Computed values

tetragonal Pd8Cu in I4/mmm was studied in r²SCAN (remark: metallic, and in good metals electrons carry most of the heat), where its bulk over shear modulus equals 3.38, its longitudinal sound speed equals 4.62 km/s, its transverse sound speed equals 2.13 km/s, its mean sound speed equals 2.40 km/s, its Debye temperature equals 292 K and its minimum lattice thermal conductivity equals 0.83 W/(m K).

tetragonal SrZnAl3 in I4mm was studied in r²SCAN (remark: metallic, and in good metals electrons carry most of the heat), where its bulk over shear modulus equals 1.24, its longitudinal sound speed equals 5.88 km/s, its transverse sound speed equals 3.67 km/s, its mean sound speed equals 4.04 km/s, its Debye temperature equals 436 K and its minimum lattice thermal conductivity equals 0.97 W/(m K).

tetragonal ScMg4Rh5 in P4/mmm was studied in r²SCAN (remark: metallic, and in good metals electrons carry most of the heat), where its bulk over shear modulus equals 2.00, its longitudinal sound speed equals 5.51 km/s, its transverse sound speed equals 3.02 km/s, its mean sound speed equals 3.37 km/s, its Debye temperature equals 406 K and its minimum lattice thermal conductivity equals 1.1 W/(m K).

Within r²SCAN, rhombohedral Ti6GeN in R-3m (remark: metallic, and in good metals electrons carry most of the heat) is found to have a bulk over shear modulus of 2.10, a longitudinal sound speed of 6.89 km/s, a transverse sound speed of 3.72 km/s, a mean sound speed of 4.15 km/s, a Debye temperature of 498 K and a minimum lattice thermal conductivity of 1.3 W/(m K).

Within r²SCAN, tetragonal dicopper sulfide is found to have a bulk over shear modulus of 3.19, a longitudinal sound speed of 4.90 km/s, a transverse sound speed of 2.31 km/s, a mean sound speed of 2.60 km/s, a Debye temperature of 317 K and a minimum lattice thermal conductivity of 0.89 W/(m K). Experiment gives Cu2S (α, Aem2) a Debye temperature of 300 K.

Within r²SCAN, tetragonal NiCuZn6 in I4/mmm (remark: metallic, and in good metals electrons carry most of the heat) is found to have a bulk over shear modulus of 3.26, a longitudinal sound speed of 4.49 km/s, a transverse sound speed of 2.10 km/s, a mean sound speed of 2.36 km/s, a Debye temperature of 299 K and a minimum lattice thermal conductivity of 0.87 W/(m K).

orthorhombic Ni5Si2 in Cccm was studied in r²SCAN (remark: metallic, and in good metals electrons carry most of the heat), where its bulk over shear modulus equals 3.53, its longitudinal sound speed equals 6.29 km/s, its transverse sound speed equals 2.85 km/s, its mean sound speed equals 3.21 km/s, its Debye temperature equals 433 K and its minimum lattice thermal conductivity equals 1.4 W/(m K).

Within r2SCAN+U+rVV10, monoclinic tungsten(V) fluoride in C2/c is found to have a bulk over shear modulus of 1.52, a longitudinal sound speed of 2.88 km/s, a transverse sound speed of 1.70 km/s, a mean sound speed of 1.89 km/s, a Debye temperature of 238 K and a minimum lattice thermal conductivity of 0.63 W/(m K).